junction formed by annealing 60 nm of Ge containing 8×10¹⁹ cm⁻³ As over a background doping of 1×10¹⁷ cm⁻³ Ga for 0.028 s at 800 °C by VASP (r²SCAN) with the Fermi model => active dopant concentration at zero depth 3.18 10¹⁹ cm⁻³